Calculated properties

cubic ordered CaTe0.25S0.75 [Pm-3m] / PET-OMAD-S (machine-learned potential) / Voigt–Reuss–Hill shear modulus: 34.63 GPa / VRH-averaged elastic modulus E: 85.41 GPa / ω_max(Γ) of the simulation cell: 275.6 cm^-1 / formation energy referenced to the Fm-3m phases of CaS and CaTe: 92.89 meV/atom / VRH Poisson's ratio: 0.233 / polycrystalline longitudinal sound velocity: 5.558 km s⁻¹
In2AlP2As [I-4m2] / PET-OMat-S (machine-learned potential) / Voigt–Reuss–Hill shear modulus: 32.94 GPa / VRH-averaged elastic modulus E: 83.95 GPa / elastic tensor component C11: 113.8 GPa / elastic tensor component C12: 26.66 GPa / elastic tensor component C13: 47.21 GPa / elastic tensor component C33: 88.51 GPa
cubic ordered CdTe0.75Se0.25 [P-43m] / PBEsol / Voigt–Reuss–Hill shear modulus: 14.33 GPa / VRH-averaged elastic modulus E: 38.77 GPa / ω_max(Γ) of the simulation cell: 165.9 cm^-1 / formation energy referenced to the F-43m phases of CdTe and CdSe: 9.787 meV/atom / VRH Poisson's ratio: 0.353 / polycrystalline longitudinal sound velocity: 3.297 km s⁻¹
silver / PET-OMAD-S (machine-learned potential) / Voigt–Reuss–Hill shear modulus: 40.63 GPa / VRH-averaged elastic modulus E: 108.8 GPa / elastic tensor component C11: 148.2 GPa / elastic tensor component C12: 94.60 GPa / elastic tensor component C44: 53.71 GPa / ω_max(Γ) of the simulation cell: 174.1 cm^-1 [expt.: shear modulus 30 GPa (bulk), Young's modulus 75.8 GPa (fcc, average), C11 120 GPa (fcc, single crystal, 298 K), C12 92 GPa (fcc), C44 46 GPa (single crystal, 300 K)]
CsCl-type MgSc / PET-OMAD-S (machine-learned potential) / Voigt–Reuss–Hill shear modulus: 23.13 GPa / VRH-averaged elastic modulus E: 59.61 GPa / elastic tensor component C11: 56.01 GPa / elastic tensor component C12: 42.52 GPa / elastic tensor component C44: 49.28 GPa / VRH Poisson's ratio: 0.289
rock-salt sodium bromide / PBEsol / Voigt–Reuss–Hill shear modulus: 12.13 GPa / VRH-averaged elastic modulus E: 30.61 GPa / elastic tensor component C11: 45.46 GPa / elastic tensor component C12: 9.45 GPa / elastic tensor component C44: 9.26 GPa / ω_max(Γ) of the simulation cell: 151.2 cm^-1 [expt.: shear modulus 11.6 GPa, Young's modulus 28 GPa (cubic, 293 K, polycrystalline average calculated from single-crystal elastic data), C11 40.37 GPa (NaCl type, single crystal, 298 K, adiabatic), C12 9.7 GPa (rock-salt, single crystal, 293 K), C44 9.7 GPa (rock-salt, single crystal, 293 K)]
rhombohedral B2PSb [R3m], uniaxial strain ε = +3% along [0001] / PBEsol / Voigt–Reuss–Hill shear modulus: 105.7 GPa / VRH-averaged elastic modulus E: 243.3 GPa / elastic tensor component C11: 275.6 GPa / elastic tensor component C12: 50.49 GPa / elastic tensor component C13: 28.46 GPa / elastic tensor component C33: 280.2 GPa
HfTi3N4 [Pm-3m] / PET-OMAD-S (machine-learned potential) / Voigt–Reuss–Hill shear modulus: 154.4 GPa / VRH-averaged elastic modulus E: 383.4 GPa / ω_max(Γ) of the simulation cell: 626.4 cm^-1 / formation energy referenced to the Fm-3m phases of TiN and HfN: 27.66 meV/atom / VRH Poisson's ratio: 0.241 / polycrystalline longitudinal sound velocity: 7.559 km s⁻¹